Calculated properties

r²SCAN+rVV10 with HSE06 band edges run on GaS/GaTe bilayer (remark: this method failed a lab check: barrier for holes) finished: band offset VBM(GaTe) − VBM(GaS) = 1.210 eV